Computed values

ZB indium(III) arsenide, substitutional Li on the In site, growth conditions giving the lowest defect formation energy
functional: r²SCAN+rVV10 with HSE06 band edges
remark: further charges may be stable
energy of formation for net charge 0 with the electron chemical potential at the VBM: 2.02 eV
energy of formation for net charge -1 with the electron chemical potential at the VBM: 2.04 eV
energy of formation for net charge -2 with the electron chemical potential at the VBM: 2.13 eV

barium copper sulfur fluoride (BaCuSF) (P4/nmm), substitutional Pm on the Cu site, growth conditions giving the lowest defect formation energy
functional: r²SCAN with HSE06 band edges
remark: further charges may be stable
energy of formation for net charge +2 with the electron chemical potential at the VBM: 2.10 eV
energy of formation for net charge +1 with the electron chemical potential at the VBM: 3.76 eV
energy of formation for net charge 0 with the electron chemical potential at the VBM: 5.67 eV
energy of formation for net charge -1 with the electron chemical potential at the VBM: 8.04 eV
energy of formation for net charge -2 with the electron chemical potential at the VBM: 10.38 eV
energy of formation for net charge -3 with the electron chemical potential at the VBM: 13.19 eV

Au<sub>3</sub>SnP<sub>7</sub> (P2<sub>1</sub>/m), substitutional O on the P site, 4f site at (0.28, 0.09, 0.2), at the chemical potential limit giving the lowest defect formation energy
functional: r²SCAN with HSE06 band edges
energy of formation for net charge +1 with the electron chemical potential at the VBM: 2.13 eV
energy of formation for net charge -1 with the electron chemical potential at the VBM: 2.65 eV

BaTe<sub>2</sub>O<sub>6</sub> (Cmcm), substitutional F on the O site, growth environment most conducive to this defect, lattice site 4c (0, 0.73, 0.25)
functional: r²SCAN with HSE06 band edges
remark: further charges may be stable
energy of formation for net charge +1 with the electron chemical potential at the VBM: -1.54 eV